DFT results

[ωB97M-V/SMD//B3LYP-D4] the aqueous cleavage of the Si-N bond of Si(NH2)(OH)2-NH2 (a cluster model of silicon nitride) by water (helped by NH3), 3 further explicit waters, etchant at 1 mol/L, associative path (remark: this method missed its lab check; the change with temperature is unreliable; ωB97M-V's Si-N barriers are far below those from measured etch rates): Gibbs energy of activation at 80 °C taken as the largest increase from the reactants or any preceding minimum = 61.5 kJ/mol, lg(k/s⁻¹) per bond from Eyring theory at 80 °C and c(etchant) = 1 mol/L = 3.8